r2SCAN+U run on MgFe2O3 in P-1 finished: largest atomic moment = 3.41 μB, magnetisation = 0.00 T, lead of parallel spins over the best other order = -48 meV per magnetic atom
r2SCAN run on LiThCu4 in P63mc finished: magnetic moment = 0.00 μB per atom
r2SCAN run on K4CuCl5 in C2/m, no. 12 finished: volume = 30.4 Å³ per atom
the study of a defect (r2SCAN, against HSE06's band edges) run on SrLaAlGeO6 in R3, no. 146, Cu_i center finished: defect's formation energy in mid-gap, under the growth that favours it = 5.41 eV, mid-gap cost of interstitial Cu from its element = 5.41 eV
r2SCAN run on Li3Ba4CuAs4 in P63/mmc, no. 194 finished: magnetic moment = 0.00 μB per atom
r2SCAN+rVV10 run on MgIn2SeS3 in P41 finished: formation energy = -1.01 eV per atom
r2SCAN run on LaNi2Sb2 in P4/nmm, no. 129, neutral V_Ni center finished: change of the net moment by a vacancy = 0.00 μB
r2SCAN+rVV10 run on Cs2Th3Ir7Si7 in Amm2, no. 38 finished: density = 9.42 g/cm³, cohesive energy = 6.58 eV/atom, states at Fermi level = 0.442 per eV per atom
r2SCAN run on Fe11B3 in Fm-3m, no. 225 finished: magnetic moment = 1.94 μB per atom
r2SCAN run on CsLa3Ir3Si10 in Cmcm, no. 63 finished: formation energy = -0.70 eV per atom
r2SCAN run on Mg4B6O13 in I-43m, no. 217 finished: volume = 9.1 Å³ per atom
r2SCAN run on Zr5N6 in C2/m, no. 12 finished: volume = 12.9 Å³ per atom